Formula & Space group & Case & Theory & Remark & Result \\
\hline
AlMo$_{3}$ (110) & Pm$\bar{3}$n, #223 & outer planes as cut: Mo2/Al2/Mo2/Mo2 at depths of 0.0/0.9/1.8/2.6 Å & optB88-vdW//rev-vdW-DF2 & not checked against measurements & workfunction 4.12 eV \\
AlCTi$_{2}$ & P6$_{3}$/mmc, #194 & O interstitial defect ($\mathrm{O_{i}}$), in equilibrium with O$_{2}$ at 1 bar, compound phases excluded & PBEsol on rescaled r²SCAN geometries & not checked against measurements; beyond the dilute limit, so only a formal value & common logarithm of the equilibrium O-to-host atom ratio in solid solution at 100 °C 47.2; common logarithm of the equilibrium O-to-host atom ratio in solid solution at 400 °C 23.9; common logarithm of the equilibrium O-to-host atom ratio in solid solution at 800 °C 13.1 \\
titanium disilicide (TiSi$_{2}$) & Fddd, #70 & F interstitial defect ($\mathrm{F_{i}}$), preferred site, F from HF with H$_{2}$ evolution & PBEsol on rescaled r²SCAN geometries & not checked against measurements & heat of solution without zero-point correction 2.90 eV; E$_{sol}$ incl. r2SCAN ZPE 2.84 eV \\
monoclinic zirconium dioxide & - & Ag interstitial defect ($\mathrm{Ag_{i}}$) & DFT-r2SCAN & - & d$_{NN}$(Ag–O) at q = -1 2.14 Å \\